Simulation summary

With HSE, we obtain for a Sb–In defect pair (Sb<sub>Sn</sub>–In<sub>Sn</sub>) in rutile SnO<sub>2</sub> (charge +1, spin 1/2, about Cs symmetry, nucleus: Sb with 6 O at 1.96 to 2.01 Å, part of the defect, 5.08 Å from the atom with the most spin) (remark: the isotropic part lacks core polarization) an isotropic part of the ¹²¹Sb hyperfine tensor of -0.15 MHz and a ¹²¹Sb dipolar hyperfine coupling T (A∥ = a<sub>iso</sub> + 2T) of 0.14 MHz.